K2Te in Fm-3m, +1% biaxial strain in the (001) plane / DFT (PBEsol) / longitudinal wave speed cL in a polycrystal: 2.993 km/s / S-wave velocity of the polycrystalline material: 1.647 km/s / θD from elastic constants: 154.2 K